Computed values

| Compound | Space group | Case | Method | Change in the relaxation volume on pairing [Å³] | Largest displacement of a host atom [Å] | Bader charge of Al [e] | Shortest Al-Cu distance [Å] | Displacement of Al off the lattice site [Å] | Bader charge of N [e] |
|---|---|---|---|---|---|---|---|---|---|
| Cu | Fm-3m, cubic | pair of substitutional aluminum (replacing copper) and interstitial nitrogen atoms, 108-site supercell, 4.05 Å apart, sharing 1 host neighbour, N beside 6 Cu | DFT-r2SCAN | -0.1 | 0.14 | 1.77 | 2.48 | 0.04 | -1.21 |